Compound & System & Functional & Remark & Result \\
\hline
InGaZnO$_4$ in the amorphous state & O atom (bonded to 1 In, 1 Ga and 2 Zn at 1.89 to 2.34 Å), defect-free, melt-quenched sample 2 & HSE06 on r2SCAN geometries & such values missed their lab check; a learned potential made the glass & ¹⁷O NMR quadrupolar coupling parameter C_Q 3.77 MHz \\
a-InGaZnO (In:Ga:Zn = 2:2:1) & O atom (bonded to 1 In and 2 Ga; to 2 In and 2 Ga without the defect; 2.91 Å from the defect) at interstitial H (charge +1; as a hydroxyl; nearest metals Ga at 2.5 Å, Ga at 2.5 Å, In at 2.6 Å, Ga at 2.7 Å and In at 3.1 Å) & LAK on r2SCAN geometries & such values missed their lab check; a learned potential made the glass & ¹⁷O NMR quadrupolar coupling parameter C_Q 4.72 MHz \\
a-InGaZnO (In:Ga:Zn = 1:4:1) & O atom (bonded to 1 In, 1 Ga and 1 Zn; 2.74 Å from the defect) at an O vacancy (charge +2; the missing O was bonded to 1 In and 2 Ga; nearest metals Ga at 2.6 Å, In at 2.7 Å, Ga at 3.1 Å, Ga at 3.3 Å and Zn at 3.4 Å) & DFT-r2SCAN & such values missed their lab check; a learned potential made the glass; includes a lasting rearrangement of the glass; the sign means little, as η is near 1 & ¹⁷O NMR quadrupolar coupling parameter C_Q -4.44 MHz; EFG tensor asymmetry 1 \\
In$_2$O$_3$ in the amorphous state & O atom (bonded to 4 In; 3.69 Å from the defect) at interstitial H (charge -1; as a hydroxyl; nearest metals In at 2.9 Å, In at 2.9 Å, In at 2.9 Å, In at 3.0 Å and In at 3.0 Å) & LAK on r2SCAN geometries & such values missed their lab check; a learned potential made the glass; it may ionize in a larger cell; metals trap two of the electrons, and in HSE06 such forms are almost never as stable as charge +1; includes a lasting rearrangement of the glass & ¹⁷O NMR quadrupolar coupling parameter C_Q -2.63 MHz \\
amorphous In-Ga oxide (In:Ga = 1:2) & O atom (bonded to 2 In and 1 Ga; 3.99 Å from the defect) at an O vacancy holding one H (charge -1; as H on metal; the missing O was bonded to 4 Ga; nearest metals Ga at 1.7 Å, Ga at 2.0 Å, Ga at 2.2 Å, Ga at 2.2 Å and Ga at 3.3 Å) & LAK on r2SCAN geometries & such values missed their lab check; a learned potential made the glass; it may ionize in a larger cell; metals trap two of the electrons, and in HSE06 such forms are almost never as stable as charge +1 & ¹⁷O NMR quadrupolar coupling parameter C_Q 5.86 MHz \\
amorphous InGaO_x (In/Ga = 2/1) & O atom (bonded to 1 In and 2 Ga; 2.60 Å from the defect) at interstitial H (charge -1; as H on metal; nearest metals In at 1.9 Å, In at 1.9 Å, Ga at 2.5 Å, Ga at 2.6 Å and In at 3.2 Å) & LAK on r2SCAN geometries & such values missed their lab check; a learned potential made the glass; usually not the lowest form at this charge; includes a lasting rearrangement of the glass & ¹⁷O NMR quadrupolar coupling parameter C_Q 5.21 MHz \\
a-InGaZnO (In:Ga:Zn = 1:1:2) & O atom (bonded to 1 In, 1 Ga and 1 Zn; 3.91 Å from the defect) at interstitial H (charge -1; as a hydroxyl; nearest metals Zn at 2.4 Å, Zn at 2.5 Å, Zn at 2.6 Å, In at 2.8 Å and Zn at 3.1 Å) & DFT-r2SCAN & such values missed their lab check; a learned potential made the glass; it may ionize in a larger cell; metals trap two of the electrons, and in HSE06 such forms are almost never as stable as charge +1 & ¹⁷O NMR quadrupolar coupling parameter C_Q 5.50 MHz; EFG tensor asymmetry 0.18 \\
a-InGaZnO (In:Ga:Zn = 4:2:3) & O atom (bonded to 2 In and 2 Zn; 2.92 Å from the defect) at interstitial H (charge +1; as a hydroxyl; nearest metals Zn at 2.3 Å, Zn at 2.4 Å, Zn at 2.8 Å, In at 2.9 Å and Zn at 2.9 Å) & LAK on r2SCAN geometries & such values missed their lab check; a learned potential made the glass; the sign means little, as η is near 1 & ¹⁷O NMR quadrupolar coupling parameter C_Q -1.17 MHz \\
a-InGaZnO (In:Ga:Zn = 2:1:2) & O atom (bonded to 2 In and 2 Ga; 2.99 Å from the defect) at an O vacancy (charge 0; the missing O was bonded to 1 In, 1 Ga and 2 Zn; nearest metals Zn at 1.6 Å, Ga at 1.8 Å, Zn at 1.8 Å, In at 2.9 Å and Zn at 3.4 Å) & DFT-r2SCAN & such values missed their lab check; a learned potential made the glass & ¹⁷O NMR quadrupolar coupling parameter C_Q -1.23 MHz; EFG tensor asymmetry 0.56 \\
amorphous In-Ga-Zn oxide (In:Ga:Zn = 3:1:2) & O atom (bonded to 1 In, 1 Ga and 2 Zn; to 1 In, 1 Ga and 1 Zn without the defect; 2.76 Å from the defect) at interstitial H (charge +1; as a hydroxyl; nearest metals Zn at 2.3 Å, Zn at 2.4 Å, In at 2.6 Å, In at 2.6 Å and In at 2.8 Å) & LAK on r2SCAN geometries & such values missed their lab check; a learned potential made the glass & ¹⁷O NMR quadrupolar coupling parameter C_Q -2.35 MHz \\
a-InGaZnO (In:Ga:Zn = 10:1:1) & O atom (bonded to 2 In, 1 Ga and 1 Zn at 1.88 to 2.15 Å), defect-free, melt-quenched sample 4 & r2SCAN with semicore states & such values missed their lab check; a learned potential made the glass & ¹⁷O NMR quadrupolar coupling parameter C_Q 2.39 MHz \\
a-InGaZnO (In:Ga:Zn = 1:2:1) & O atom (bonded to 3 Ga; 3.77 Å from the defect) at an O vacancy holding two H (charge +2; as one H on metal and a hydroxyl; the missing O was bonded to 2 In, 1 Ga and 1 Zn; nearest metals Zn at 2.0 Å, Ga at 2.1 Å, In at 2.5 Å, In at 2.9 Å and Ga at 3.2 Å) & HSE06 on r2SCAN geometries & such values missed their lab check; a learned potential made the glass & ¹⁷O NMR quadrupolar coupling parameter C_Q 5.25 MHz \\